Simulation summary

## In-Ga-Zn oxide (amorphous, 10:1:1 metal atomic ratio), Zn atom (bonded to 5 O; 3.64 Å from the defect) at interstitial H (charge +1; as a hydroxyl; nearest metals Zn at 2.2 Å, In at 2.5 Å, In at 2.6 Å, In at 2.7 Å and In at 2.9 Å)
r2SCAN results
remark: such values missed their lab check; a learned potential made the glass
⁶⁷Zn quadrupolar coupling constant C_Q: 19.8 MHz
EFG asymmetry parameter η: 0.71

## a-In-Zn-O (cation ratio In:Zn = 1:3), Zn atom (bonded to 4 O; 2.31 Å from the defect) at interstitial H (charge -1; as a hydroxyl; nearest metals Zn at 2.3 Å, Zn at 2.4 Å, In at 2.7 Å, Zn at 2.7 Å and Zn at 2.8 Å)
LAK on r2SCAN geometries results
remark: such values missed their lab check; a learned potential made the glass; it may ionize in a larger cell; metals trap two of the electrons, and in HSE06 such forms are almost never as stable as charge +1
⁶⁷Zn quadrupolar coupling constant C_Q: -14.9 MHz

## amorphous In-Ga-Zn oxide (In:Ga:Zn = 1:1:4), Zn atom (bonded to 5 O at 1.95 to 2.22 Å), defect-free, quenched sample 2
r2SCAN results
remark: such values missed their lab check; a learned potential made the glass
⁶⁷Zn quadrupolar coupling constant C_Q: -11.5 MHz
EFG asymmetry parameter η: 0.67

## amorphous In-Ga-Zn oxide (In:Ga:Zn = 4:2:3), Zn atom (bonded to 4 O at 1.92 to 1.99 Å), defect-free, quenched sample 4
HSE06 on r2SCAN geometries results
remark: such values missed their lab check; a learned potential made the glass
⁶⁷Zn quadrupolar coupling constant C_Q: 28.8 MHz

## In-Ga-Zn oxide (amorphous, 1:1:2 metal atomic ratio), Zn atom (bonded to 4 O at 1.90 to 2.22 Å), sample 1, generated by quenching, no defect introduced
LAK on r2SCAN geometries results
remark: such values missed their lab check; a learned potential made the glass; the sign means little, as η is near 1
⁶⁷Zn quadrupolar coupling constant C_Q: 29.6 MHz

## amorphous In-Ga-Zn oxide (In:Ga:Zn = 5:1:6), Zn atom (neighbours O at 1.97, 2.00, 2.09 and 2.19 Å; H at 1.82 Å; nearest metal In at 3.02 Å; 1.82 Å from the defect) at an O vacancy holding two H (charge 0; as two H on metals; the missing O was bonded to 1 In and 3 Zn; nearest metals Zn at 1.9 Å, Zn at 1.9 Å, In at 2.1 Å, Zn at 2.2 Å and In at 3.6 Å)
HSE06 on r2SCAN geometries results
remark: such values missed their lab check; a learned potential made the glass
⁶⁷Zn quadrupolar coupling constant C_Q: 23.8 MHz
EFG asymmetry parameter η: 0.58

## a-Ga-Zn-O (cation ratio Ga:Zn = 1:1), Zn atom (bonded to 4 O; 3.79 Å from the defect) at an O vacancy (charge +2; the missing O was bonded to 2 Ga and 2 Zn; nearest metals Ga at 1.8 Å, Ga at 2.4 Å, Zn at 2.5 Å, Zn at 2.8 Å and Zn at 2.8 Å)
LAK on r2SCAN geometries results
remark: such values missed their lab check; a learned potential made the glass; includes a lasting rearrangement of the glass
⁶⁷Zn quadrupolar coupling constant C_Q: -20.5 MHz

## a-Ga-Zn-O (cation ratio Ga:Zn = 2:1), Zn atom (bonded to 4 O; 2.73 Å from the defect) at interstitial H (charge -1; as a hydroxyl; nearest metals Zn at 2.6 Å, Zn at 2.6 Å, Zn at 2.6 Å, Zn at 2.7 Å and Zn at 2.7 Å)
r2SCAN results
remark: such values missed their lab check; a learned potential made the glass; metals trap two of the electrons, and in HSE06 such forms are almost never as stable as charge +1; includes a lasting rearrangement of the glass
⁶⁷Zn quadrupolar coupling constant C_Q: 30.4 MHz
EFG asymmetry parameter η: 0.30